Simulation summary

Compound	Method	Remark	Result
amorphous Hf57Mg43 oxide	r2SCAN+rVV10	a learned potential made the glass; this method failed its lab check; its conductivities tend to be low	Allen-Feldman thermal conductivity (100 K) 0.400 W/(m K); Allen-Feldman thermal conductivity (150 K) 0.576 W/(m K); Allen-Feldman thermal conductivity (200 K) 0.710 W/(m K); Allen-Feldman thermal conductivity (250 K) 0.805 W/(m K); Allen-Feldman thermal conductivity (400 K) 0.955 W/(m K); Allen-Feldman thermal conductivity (500 K) 1.00 W/(m K)
amorphous Ta2O5-Y2O3-HfO2 (35.2 mol% Y2O3 and 9.5 mol% HfO2, balance Ta2O5)	r2SCAN with HSE06's shift	a learned potential made the glass	calculated Tauc gap 4.996 eV; refractive index at 633 nm 2.049
amorphous (In2O3)0.331(SnO2)0.621(Ga2O3)0.048	r2SCAN+rVV10	a learned potential made the glass	mean Born charge (Ga) 3.07 e; mean Born charge (In) 3.33 e; mean Born charge (O) -2.11 e; mean Born charge (Sn) 4.07 e
amorphous As20Sb20Se60 (at.%)	r2SCAN+rVV10	a learned potential made the glass	mean Born charge (As) 1.87 e; mean Born charge (Sb) 3.12 e; mean Born charge (Se) -1.69 e
amorphous Ge31Si14As14Se32.8S8.2	HSE06	a learned potential made the glass	calculated gap without tail states 1.901 eV
amorphous (Ga2O3)0.379(In2O3)0.234(SnO2)0.387	r2SCAN+rVV10	a learned potential made the glass	mean Born charge (Ga) 3.04 e; mean Born charge (In) 3.28 e; mean Born charge (O) -2.07 e; mean Born charge (Sn) 4.03 e
amorphous (HfO2)0.844(Lu2O3)0.092(Al2O3)0.064	r2SCAN+rVV10	a learned potential made the glass; this method failed its lab check; its conductivities tend to be low	Allen-Feldman thermal conductivity (100 K) 0.397 W/(m K); Allen-Feldman thermal conductivity (150 K) 0.545 W/(m K); Allen-Feldman thermal conductivity (200 K) 0.660 W/(m K); Allen-Feldman thermal conductivity (250 K) 0.744 W/(m K); Allen-Feldman thermal conductivity (400 K) 0.882 W/(m K); Allen-Feldman thermal conductivity (500 K) 0.925 W/(m K)
amorphous Al0.65Ca0.19B0.16O1.302N0.069	r2SCAN+rVV10	a learned potential made the glass; this method failed its lab check; its conductivities tend to be low	Allen-Feldman thermal conductivity (100 K) 0.491 W/(m K); Allen-Feldman thermal conductivity (150 K) 0.721 W/(m K); Allen-Feldman thermal conductivity (200 K) 0.886 W/(m K); Allen-Feldman thermal conductivity (250 K) 1.00 W/(m K); Allen-Feldman thermal conductivity (400 K) 1.20 W/(m K); Allen-Feldman thermal conductivity (500 K) 1.26 W/(m K)
amorphous Si85O9H6 (2.171 g/cm3)	r2SCAN+rVV10	a learned potential made the glass	Cahill-Pohl minimum thermal conductivity at 300 K 1.0 W/(m K); Cahill-Pohl minimum thermal conductivity at high temperature 1.2 W/(m K); longitudinal speed of sound 7.20 km/s; transverse speed of sound 4.24 km/s
amorphous In19Ge13Sb19Se49	r2SCAN+rVV10	a learned potential made the glass; this method failed its lab check; its conductivities tend to be low	Allen-Feldman thermal conductivity (100 K) 0.164 W/(m K); Allen-Feldman thermal conductivity (150 K) 0.174 W/(m K); Allen-Feldman thermal conductivity (200 K) 0.179 W/(m K); Allen-Feldman thermal conductivity (250 K) 0.181 W/(m K); Allen-Feldman thermal conductivity (400 K) 0.183 W/(m K); Allen-Feldman thermal conductivity (500 K) 0.184 W/(m K)
amorphous (SiO2)0.734(Al2O3)0.107(P2O5)0.077(MgO)0.083	r2SCAN+rVV10	a learned potential made the glass	mean Born charge (Al) 2.70 e; mean Born charge (Mg) 2.03 e; mean Born charge (O) -1.60 e; mean Born charge (P) 3.47 e; mean Born charge (Si) 3.19 e
amorphous (Al2O3)0.51(Ta2O5)0.49	r2SCAN+rVV10	a learned potential made the glass	Cahill-Pohl minimum thermal conductivity at 300 K 0.94 W/(m K); Cahill-Pohl minimum thermal conductivity at high temperature 1.0 W/(m K); longitudinal speed of sound 4.89 km/s; transverse speed of sound 2.69 km/s
amorphous (ZnO)0.793(In2O3)0.115(Ga2O3)0.034(SiO2)0.057	r2SCAN+rVV10	a learned potential made the glass	electronic dielectric constant 4.10; static dielectric constant 12.7
Co59Fe20B21 glass	r2SCAN	a learned potential made the glass	density 8.063 g/cm³; mean coordination 12.195; mean bond length 2.414 Å; formation energy 0.013 eV/atom
amorphous Si0.75Zr0.25ON0.667	r2SCAN+rVV10	a learned potential made the glass	density 3.41 g/cm³
amorphous (SiO2)0.771(P2O5)0.117(SrO)0.112	r2SCAN+rVV10	a learned potential made the glass; the cells have voids; this method failed its lab check; its conductivities tend to be low	Allen-Feldman thermal conductivity (100 K) 0.394 W/(m K); Allen-Feldman thermal conductivity (150 K) 0.532 W/(m K); Allen-Feldman thermal conductivity (200 K) 0.628 W/(m K); Allen-Feldman thermal conductivity (250 K) 0.699 W/(m K); Allen-Feldman thermal conductivity (400 K) 0.829 W/(m K); Allen-Feldman thermal conductivity (500 K) 0.877 W/(m K)
amorphous (In2O3)0.57(Ga2O3)0.43	r2SCAN with HSE06's shift	a learned potential made the glass	refractive index at 633 nm 2.025
amorphous (In2O3)0.736(Ga2O3)0.151(ZnO)0.113	r2SCAN with HSE06's shift	a learned potential made the glass	refractive index at 633 nm 2.100
amorphous (SiO2)0.701(B2O3)0.26(Li2O)0.039	r2SCAN+rVV10	a learned potential made the glass; this method failed its lab check; its conductivities tend to be low	Allen-Feldman thermal conductivity (600 K) 1.01 W/(m K)
amorphous (La2O3)0.25(SrO)0.437(ZrO2)0.212(HfO2)0.1	r2SCAN+rVV10	a learned potential made the glass	harmonic heat capacity (100 K) 0.186 J/(g K); harmonic heat capacity (150 K) 0.260 J/(g K); harmonic heat capacity (200 K) 0.311 J/(g K); harmonic heat capacity (250 K) 0.345 J/(g K); harmonic heat capacity (300 K) 0.368 J/(g K); harmonic heat capacity (400 K) 0.395 J/(g K)
amorphous Ge8Sb29Te10Se53	r2SCAN+rVV10	a learned potential made the glass	density 5.06 g/cm³
amorphous (SnO2)0.442(ZnO)0.395(Ga2O3)0.163	r2SCAN+rVV10	a learned potential made the glass	mean Born charge (Ga) 3.02 e; mean Born charge (O) -2.05 e; mean Born charge (Sn) 4.00 e; mean Born charge (Zn) 2.21 e
amorphous (HfO2)0.737(ZrO2)0.211(Al2O3)0.053	r2SCAN+rVV10	a learned potential made the glass	density 8.25 g/cm³
amorphous (HfO2)0.693(Lu2O3)0.307	r2SCAN	a learned potential made the glass	static dielectric constant 17.015